Simulation summary

Calculations on HfScCoNi (Amm2) with r2SCAN (remark: without LO-TO splitting) yield a highest Γ-point phonon frequency of 246 cm^-1.